Pd₄Fe₃Pt₅Co₄Ni₄ (I4mm) | PET-OMat-S (machine-learned potential) | bulk modulus: 182 GPa
GaAlNAs (P222₁) | PBEsol | bulk modulus: 108 GPa
V₆CrMo₃Al₂ (I4mm) | SevenNet-l3i5 (machine-learned potential) | bulk modulus: 190 GPa
Ir3Rh3Pt (R-3) | MACE-MPA-0 (machine-learned potential) | bulk modulus: 337 GPa
CaPdGe₂ (Cmcm) | PET-MAD-S 1.6 (machine-learned potential) | bulk modulus: 75 GPa
Rh₂In₅ (C2/m) | PET-OMat-S (machine-learned potential) | bulk modulus: 84 GPa
Ca₃AuSn₃Ge₂ (P-62m) | PBEsol | bulk modulus: 56 GPa
BaIrGe (P2₁3) | PBEsol | bulk modulus: 76 GPa
Ag₂Co₂TeO₆ (C2/m) | MACE-MPA-0 (machine-learned potential) | bulk modulus: 67 GPa
Cs₂TlCl₅ (I4mm) | PBEsol | bulk modulus: 10 GPa
Hf₂CuGe (P2₁/m) | r2SCAN | bulk modulus: 147 GPa
TaWMo₂ (P4/mmm) | EAM (force field) | bulk modulus: 259 GPa
K₂NaAu₃C₆ (C2/m) | PBEsol | bulk modulus: 41 GPa
ordered Al₂Se₁.₅S₁.₅ (Cm) | PET-OMat-S+D3(BJ) (machine-learned potential) | bulk modulus: 38 GPa
Cs4RbCuSb2 (R-3m) | PBEsol | bulk modulus: 14 GPa
Rb2NaYCl6 (Fm-3m) | SevenNet-0 (machine-learned potential) | bulk modulus: 19 GPa
Po3Se (Im-3m) | r2SCAN | bulk modulus: 54 GPa
Ta₂PtAl₃ (P6₃/mmc) | PET-OMat-S (machine-learned potential) | bulk modulus: 174 GPa
Ti₃IrCo₂ (P4/mmm) | MACE-MPA-0 (machine-learned potential) (remark: doubtful: it relaxed to a cell whose proportions differ from the given one's by over 8%) | bulk modulus: 172 GPa
RuCo₆Rh₂ (Immm) | MACE-MPA-0 (machine-learned potential) | bulk modulus: 207 GPa
Pd2NiPt3Si4 (Amm2) | PBEsol | bulk modulus: 208 GPa
Ni₉Si₂Sb (P4/mmm) | PET-OMat-S (machine-learned potential) | bulk modulus: 196 GPa
ScNiAl₄ (P2₁/m) | MACE-MPA-0 (machine-learned potential) | bulk modulus: 99 GPa
TiV6Mo5 (Cmmm) | PBEsol | bulk modulus: 223 GPa